[HSE06] zinc-blende gallium(III) phosphide, point defect P(Ga), charge -1, spin 1/2, about C3v symmetry, nucleus: P with 3 Ga at 2.32 Å, 3.2 Å from the atom with the most spin (remark: the isotropic part lacks core polarization): isotropic hfcc a(³¹P) = 29.0 MHz, b(³¹P) (A∥ = a + 2b) = 4.46 MHz
[r2SCAN on HSE06 geometries] ZB indium(III) phosphide, N(P)-P(In) pair, charge +1, spin 1/2, about C3v symmetry, nucleus: P with 4 In at 2.55 to 2.56 Å, 3.71 Å from the atom with the most spin, mean of 3 alike (remark: this charge is never the stable one; the isotropic part lacks core polarization): isotropic hfcc a(³¹P) = 12.5 MHz, b(³¹P) (A∥ = a + 2b) = 9.60 MHz
[r2SCAN on HSE06 geometries] zircon (ZrSiO₄), P(Si)-P(Si) pair, charge +1, spin 1/2, about Cs symmetry, nucleus: P with 4 O at 1.53 to 1.55 Å, part of the defect, 3.02 Å from the atom with the most spin (remark: this charge is never the stable one; the isotropic part lacks core polarization): isotropic hfcc a(³¹P) = 0.48 MHz, b(³¹P) (A∥ = a + 2b) = 0.64 MHz